SiICH$_3$* → CH$_3$* + SiI* on the Si-terminated HfSi(210) surface (b < c < a); optB88-vdW//rev-vdW-DF2 (remark: not checked against measurements); reaction energy relative to isolated adsorbed species, without coadsorbate interactions: 0.76 eV
ferroelectric orthorhombic HfO$_2$, N at the O position (N$_\text{O}$), charge +1, at a 3-fold site of O, C1 symmetry, local vibrational mode: the only one; PBEsol at r2SCAN's lattice (remark: its lab check passed, but had no case like this; may lie within the host's longitudinal optical band); harmonic frequency: 804 cm-1
Ta(NMe2)5 adsorbed on clean Cu(100), coverage 0.99 per nm², intact; r2SCAN+rVV10; adsorbate net charge from Bader analysis: -0.03 e; Φ(with adsorbate) − Φ(without adsorbate): -1.24 eV
gaseous P(NEtMe)2, name: bis(ethylmethylamido)phosphorus; ωB97M-V//ωB97X-D3(BJ) (remark: not checked against measurements); IP_ad: 5.28 eV
amorphous Ga-Zn oxide (Ga:Zn = 2:1), O atom (bonded to 2 Ga at 1.79 to 1.82 Å), defect-free, quenched sample 7; HSE06 on r2SCAN geometries (remark: such values missed their lab check; a learned potential made the glass); C_Q(¹⁷O): 5.02 MHz
ScAl (space group Pm-3m, No. 221), solute Cr atoms, rich limits set by the pure elements or spontaneous vacancies, ignoring other compounds; PBEsol on r2SCAN geometries (remark: the same calculation in r2SCAN missed its lab check; this route is in doubt); Q (V_Sc mechanism, equilibrium, Sc-rich, from the most stable site): 4.11 eV; equilibrium activation energy Q for diffusion via Al vacancies in the Sc-rich limit, measured from its lowest-energy site: 3.32 eV; equilibrium activation energy Q for diffusion via Sc vacancies in the Al-rich limit, measured from its lowest-energy site: 1.89 eV; Q (V_Al mechanism, equilibrium, Al-rich, from the most stable site): 4.84 eV
Au(C$_2$O$_4$)$_2$⁻ (aq), square planar, singlet, ligand bound by 4 carboxyl O; ligand, in any protonation state: oxalate; B3LYP-D4/C-PCM with no outer waters; highest harmonic vibrational frequency: 1780 cm-1
a bilayer of MoSSe (S-Mo-Se from the bottom) on MoSSe (Se-Mo-S from the bottom) sliding from AbA BcB to AbA CaC stacking, under a vertical pressure of 2 GPa, sites lettered from the bottom, anions in capitals; LDA (remark: not checked against measurements); in-plane lattice constant held at the single-layer value: 3.182 Å; change in the vacuum-to-vacuum electric potential difference, top minus bottom: 265.2 mV; half the magnitude of the change in 2D out-of-plane polarization on switching: 1.174 pC/m; interlayer sliding barrier: 35.41 meV per unit cell; energy barrier per unit area for interlayer sliding: 4.039 meV/Å²; peak interlayer shear stress τ$_{max}$: 1112 MPa